WRuCu2 (I4/mmm) by HSE06 (remark: doubtful: it includes the strain energy of another functional's geometry) => formation energy from the elements 0.29 eV atom⁻¹
Ge4SSeTe2 (R3m), at 3 GPa by r²SCAN => lowest zone-center optical phonon frequency (negative if imaginary) 50.24 1/cm
Mg2Zn3CdS2Se4 (P1), -4.5% biaxial strain in the (100) plane by PBEsol => energy difference ΔE with respect to the unstrained lattice 32.69 meV/atom, average in-plane stress (σxx + σyy)/2 (tensile > 0) -5.171 GPa
ZrS3 (P21/m), +2% uniaxial strain along [100] by LDA => lowest zone-center optical phonon frequency (negative if imaginary) 79.17 1/cm
NbInO2 (R-3m) by r²SCAN => density of states within about 0.2 eV of the Fermi energy 0.492 states/eV per atom, Fermi-surface average of vF 4.752 10⁵ m/s
LaRuCuB2 (I-4m2) by PBEsol => basal-plane ρλ 17.03 10⁻¹⁶ Ω m², c-axis resistivity–mean free path product 9.212 10⁻¹⁶ Ω m², Voigt-Reuss-Hill Poisson ratio ν_VRH 0.260, speed of sound (longitudinal, polycrystalline) 5.549 km s⁻¹, polycrystalline shear wave velocity 3.161 km s⁻¹, Debye characteristic temperature from elastic data 432.1 K
BeCd4Se3Te2 (Imm2) by LDA => formation energy from the elements -0.44 eV atom⁻¹
AgCuHgGeS4 (I-4), on the lattice of AgCuHgSnS4 by r²SCAN (remark: doubtful: the gap is so narrow that the bands may be crossed or inverted) => theoretical energy gap 0.11 eV
Ti2Al (I4/mmm) by PET-OMAD-S (machine-learned potential) => mean atomic volume 16.3 Å3/atom
LiCuGa2Se3S (Cm) by HSE06 => theoretical energy gap 1.73 eV
La2YF3Br6 (C2/m) by r²SCAN+D3(BJ)-ATM => me* 1.11 m₀
Ca2PdCuAl4 (Amm2) by optB86b-vdW (remark: doubtful: it includes the strain energy of another functional's geometry) => formation energy from the elements -0.52 eV atom⁻¹
CuSnSb2 (Cmmm) by r²SCAN => formation energy from the elements 0.16 eV atom⁻¹
Mn2CoSn (F-43m), -1% biaxial strain in the (111) plane by MACE-MPA-0 (machine-learned potential) => lowest zone-center optical phonon frequency (negative if imaginary) 150.3 1/cm
Mg4Pt2GaGe (P-6m2) by SevenNet-l3i5 (machine-learned potential) => B0 81 GPa
In3Au6BiSb2 (P1) by HISS+SOC => density of states within about 0.4 eV of the Fermi energy 0.325 states/eV per atom